Calculated properties

| formula | space group | case | theory | remark | result | observed |
|---|---|---|---|---|---|---|
| rhombohedral NbB3 | R-3m | on the lattice of MoB3 | HSE06 | - | theoretical band-gap energy 0.00 eV | - |
| SrAgGa3 | I4mm | - | r2SCAN | - | mass density 6.314 g/cm3; average nearest-neighbor distance 2.767 Å; a 4.331 Å; cell parameter along the c axis 11.35 Å; Ga-site bond distance averaged over the first neighbor shell 2.648 Å | - |
| wurtzite aluminum arsenide | - | - | PBEsol | - | total energy per atom referenced to the zinc-blende (B3) structure 5.16 meV/atom | - |
| tetragonal AlTi4 | I4/m | - | optB88-vdW | - | formation energy from the elements -0.18 eV atom⁻¹ | - |
| rhombohedral CoKSe2 | R3m | - | HISS+SOC | - | theoretical band-gap energy 1.59 eV | - |
| tetragonal SrBaNa2As2 | P-4m2 | - | PBEsol | without LO-TO splitting | highest phonon wavenumber at q = 0 (without LO–TO splitting) 175 cm^-1 | - |
| Ta2Si | I4/mcm | +1.2% uniaxial strain along [100] | HSE06 | - | density of states N(E) averaged over approximately EF ± 0.2 eV 0.380 states/eV per atom; energy relative to the unstrained structure 1.486 meV/atom; uniaxial stress (+ tensile, − compressive) 2.763 GPa | - |
| monoclinic ordered Sc0.25Al0.75N | Pm | - | CHGNet 0.3.0 (machine-learned potential) | - | mean atomic volume 11.5 Å3/atom | - |
| trigonal InPd9Sb2 | P-3m1 | on the lattice of Ni9InSb2 | SOGGA11 | - | density of states N(E) averaged over approximately EF ± 0.4 eV 0.287 states/eV per atom | - |
| Sc5Co4Ni | P4/mmm | +2.4% uniaxial strain along [100], other dimensions held | rMS-RPBEl | - | magnetic moment per atom 0.14 μ_B/atom | - |
| cubic NiIrSrBaO6 | F-43m | - | r2SCAN | - | highest Gamma-point phonon wavenumber of the calculated cell 735.8 cm^-1; highest spin magnetic moment among all atomic sites 1.771 μB | - |
| trigonal AlB2P3 | P3m1 | - | PET-OMat-S (machine-learned potential) | - | mean atomic volume 14.5 Å3/atom | - |
| rhombohedral MnV3Ti2 | R-3m | - | r²SCAN+rVV10 | - | density of states N(E) averaged over approximately EF ± 0.2 eV 1.183 states/eV per atom | - |
| trigonal BeTe (beryllium telluride) | P-3m1 | - | DD-RSH-CAM | - | theoretical band-gap energy 2.80 eV | BeTe (zinc blende, F-43m): band gap 2.8 eV (300 K, indirect, optical reflection) |
| Ba2Ga4Te3Se5 | Pm | - | HSE06 | - | avg. distance from Te to its 2 NNs 2.625 Å; avg. distance from Se to its 2 NNs 2.436 Å | - |
| BaCuAgSnS3Se | P1 | - | SOGGA | - | mean atomic volume 23.9 Å3/atom | - |
| FeB-type titanium monosilicide | Pnma | - | SCAN | - | mean atomic volume 14.7 Å3/atom | - |
| rhombohedral ZnCd5SSe5 | R3 | - | r2SCAN | - | formation energy from the elements -0.79 eV atom⁻¹ | - |
| KMgSb | P4/nmm | - | HSE06 | - | theoretical band-gap energy 1.88 eV | - |
| trigonal Ti4HfS4Se6 | P3m1 | -3.6% uniaxial strain along [1-100] | r²SCAN+D3(BJ) | - | a 3.443 Å; cell parameter along the c axis 29.90 Å; mass density 5.148 g/cm3; average nearest-neighbor distance 2.481 Å; minimum distance from Se to its nearest neighbors 2.515 Å; longest Se–neighbour distance in the first coordination sphere 2.623 Å | - |
| rhombohedral NiCaF6 | R-3 | +3% uniaxial strain along [1-100] | PBEsol | without LO-TO splitting | highest phonon wavenumber at q = 0 (without LO–TO splitting) 624 cm^-1 | - |
| cubic PtNi4Ti | F-43m | - | PBEsol | - | incompressibility 236 GPa | - |
| monoclinic K4SiCN4 | C2/m | - | r²SCAN+D4 | - | average electron effective mass 0.67 m_e | - |
| rhombohedral AlIn2Sc2N5 | R3m | - | PBEsol | - | average electron effective mass 0.59 m_e | - |